Computed values

crystal; symmetry; experimental value; theory; remark; formation energy [eV/atom]
Cr3S4; R-3; Cr3S4 (brezinaite, C2/m): formation enthalpy = -599.2 kJ/mol (298.15 K); DFT (PBEsol); -; -0.8
Si6H16O4P2; P-1; -; vdW-DF-cx; doubtful: it includes the strain energy of another functional's geometry; -0.5
TeSbCl; P3m1; -; r2SCAN+D3(BJ); -; -0.5
Sn3S2Se4; P3m1; -; MACE-MPA-0+D3(BJ) (machine-learned potential); -; -0.4
Cu2NaSbS4; I-42m; -; r2SCAN meta-GGA; -; -0.5
RuTaGe; P-6m2; -; WC; -; -0.3
Ga5Ir2Ba; Immm; -; DFT (PBEsol); -; -0.5
Pb7Se6Te; C2/m; -; DFT (PBEsol); -; -0.5